Computed values

AlSb (space group I-4m2) by LDA -> electronic density of states near the Fermi level (within about 0.2 eV) 0.375 states/eV per atom, average electron speed at the Fermi level 11.72 10⁵ m/s
Cu2ClI (space group P3m1) by PBEsol -> m_e* 0.19 m_0
NaLiNb2O6 (space group R3), uniaxially strained by -1.6% along [0001] by PBEsol -> volume per atom 11 A^3/atom
Ta4VC5 (space group R-3m), +2% biaxial strain in the (0001) plane by PBE -> a-axis lattice constant 3.199 angstrom, lattice parameter c 37.52 angstrom, theoretical density 12.50 g/cc, mean nearest-neighbor separation 2.219 angstrom, minimum first-shell distance around V 2.178 angstrom, first-shell V bond distance (max.) 2.178 angstrom
HfMnGe (space group P-62m), uniaxially strained by +0.75% along [0001] by PBEsol (remark: doubtful) -> electronic density of states near the Fermi level (within about 0.2 eV) 0.865 states/eV per atom, degree of spin polarisation around E_F -18.62 %, maximum atom-resolved spin moment 2.207 μ_B
NbMo2N3 (space group P6_3/mmc) by PBEsol -> calculated band gap E_g 0.0 eV
hexagonal BN, under biaxial strain of +1.5% in the (0001) plane by GFN1-xTB (tight binding) -> lowest optical phonon frequency at Γ (imaginary shown as negative) 20.28 1/cm
WNi (space group P4/mmm), +0.8% biaxial strain in the (001) plane by LDA -> lowest optical phonon frequency at Γ (imaginary shown as negative) 184.0 1/cm
Cd3S2Se (space group C2), with the lattice vectors of Hg3S2Se by PBE+D3(BJ) -> mean nearest-neighbor separation 2.613 angstrom, mean distance between the cadmium site and the 2 closest atoms 2.614 angstrom
GeSe, freestanding sheet, isotropic in-plane strain of -1.5% by PBEsol -> conduction band minimum below the vacuum level 3.4 eV
WMo3S5Se3 (space group Cm), +1.6% biaxial strain in the (100) plane by PBE+D3(BJ) -> a-axis lattice constant 25.19 angstrom, length of lattice vector b 3.249 angstrom, lattice parameter c 5.624 angstrom, theoretical density 6.431 g/cc, mean nearest-neighbor separation 2.442 angstrom, minimum first-shell distance around W 2.407 angstrom
Cd3ZnS4 (space group P3m1) by Stillinger-Weber (force field) -> volume per atom 23 A^3/atom